layered hexagonal (held flat) Al0.75Sc0.25N with Zn on 8.33% of the cation sites and Zr on 8.33% of the cation sites, stress-free, one quasi-random Al28Sc12Zr4Zn4N48 cell / DFT-r2SCAN (remark: not checked against measurements) / energy relative to the wurtzite phase 89.7 meV per formula unit
reaction of Ti(C6H6)2(g) with 2 SiHCl3(g) and 20 H2(g) to give TiSi2(s), 12 CH4(g) and 6 HCl(g) / ωB97M-V with measured sublimation enthalpies and rev-vdW-DF2's formation energy of the solid (remark: this method missed its lab check) / reaction enthalpy at 298 K -9.52 eV
amorphous SiO2 sandwiched between TiN(001) electrodes with 1.7 additional O atoms/nm², Si atom (bonded to 3 O at 1.61 to 1.71 Å and 1 Si at 2.46 Å; 1.5 Å from the defect's centre; 3.0 Å into the amorphous SiO2 from the electrode's outer plane) at an O vacancy (3.9 Å into the amorphous SiO2 from the electrode's outer plane) in a stack / LAK ΔSCF on r2SCAN geometries (remark: atoms' shifts narrowly missed their lab check; one small model of the interface; the oxide's binding energies are probably too high) / core-level Si 2p binding energy (from the Fermi level, calibrated to one measured line) 102.70 eV
amorphous In-Ga oxide (In:Ga = 3:1), In atom (bonded to 6 O; 2.77 Å from the defect) at interstitial H (charge +1; as a hydroxyl; nearest metals In at 2.6 Å, In at 2.6 Å, In at 2.6 Å, In at 2.8 Å and In at 3.2 Å) / LAK on r2SCAN geometries (remark: such values missed their lab check, which had only other elements; a learned potential made the glass; includes a lasting rearrangement of the glass; the sign means little, as η is near 1) / quadrupole coupling C_Q of ¹¹⁵In -118 MHz
*RhCl3 → *RhCl2 + *Cl on Rh(111) predosed with oxygen to 9.9 atoms nm⁻², slab area 1.01 × 10⁻¹⁴ cm² per cell / rev-vdW-DF2 (remark: this method missed its lab check on clean surfaces' barriers; the layer rearranges into a higher form than its reference, and a lower one may exist; the search may have missed a lower arrangement of the layer) / activation barrier from the adsorbed reactant 0.63 eV / reverse activation barrier from the separately adsorbed products 0.26 eV / energy of the transition state relative to the gas-phase reactant -1.85 eV
In2O3 (Ia-3) with Br on 1.04% of the O sites (4.8×10²⁰ cm⁻³), periodic array of neutral dopants, at the undoped r2SCAN lattice, no spin-orbit coupling / DFT-r2SCAN (remark: the same calculation in HSE06 missed its lab check) / calculated change in the band gap (undoped host with as many electrons in jellium) -0.009 eV / rise of the absorption edge (undoped host with as many electrons in jellium) 0.846 eV / optical effective mass (undoped host with as many electrons in jellium) 0.329 m_e / unscreened plasma energy (undoped host with as many electrons in jellium) 1.41 eV
clean monoclinic ZrO2(-111), ordered monolayer of the thiol C11H24OS (R-SH → RS* + H*, R = 11-hydroxyundecyl, H* on a surface anion), grafting density 4.51 molecules/nm², 2 per simulation cell / optB88-vdW on rev-vdW-DF2 geometries (remark: not checked against measurements; protons moved, so the layer isn't quite the equation's product) / reaction energy per molecule (from the uncoated surface and the gas, negative if favourable) -2.52 eV
Ir self-diffusion along the coincidence interface of Ir(111) with bcc Ta(110), near-coincidence match 6:5, rotated through 19.5°, Ta layer strained in plane by 0.8% and -1.3% / DFT-PBEsol (remark: the same calculation in r2SCAN missed its lab check; an idealized interface; metastable, as the host can rebuild around the defect; the defect probably lies lower away from the interface; may depend on the cell's width) / migration barrier of the Ir self-interstitial (along [-101]) 4.42 eV / migration barrier of the Ir self-interstitial (along [1-21]) 4.42 eV
SiH3 adsorbed on Co/Si-terminated CoSi(100) precovered with 3.2 Me-amd per nm², 1.56 nm² cell, Me-amd: N,N'-dimethylacetamidinate / r2SCAN+rVV10//rev-vdW-DF2 (remark: the same calculation in rev-vdW-DF2 missed its lab check on clean surfaces; the layer has a lower arrangement that the search missed; the slab's lower magnetic state isn't used) / formation energy (against SiH4(g) and H2(g)) -0.94 eV
amorphous Ga-Zn mixed oxide with a molar Ga-to-Zn ratio of 2:1, Ga atom (bonded to 4 O; to 5 O without the defect; 2.37 Å from the defect) at interstitial H (charge +1; as a hydroxyl; nearest metals Ga at 2.3 Å, Ga at 2.4 Å, Ga at 2.6 Å, Zn at 2.6 Å and Zn at 3.0 Å) / HSE06 on r2SCAN geometries (remark: such values missed their lab check; a learned potential made the glass) / quadrupole coupling C_Q of ⁷¹Ga 14.2 MHz
Al(CH3)2 on Al/Sc-terminated Al3Sc(111) with preadsorbed Cp (3.0 nm⁻²), slab area 2.03 × 10⁻¹⁴ cm² per cell / r2SCAN+rVV10//rev-vdW-DF2 (remark: the same calculation in rev-vdW-DF2 missed its lab check on clean surfaces; the surface itself rearranges; may include a further rebuilding of the surface) / formation energy (against Al(s), CH4(g) and H2(g)) 0.64 eV
beta-Si3N4 (space group P63/m), Tc on Si's site, net spin 1 μB at charge 0 and 0 μB at charge -1 / DFT-HSE06 (remark: from an extrapolated curve; such barriers missed their lab check, and real ones can be far lower) / classical capture barrier from the configuration-coordinate curves (hole capture at charge -1) 2.42 eV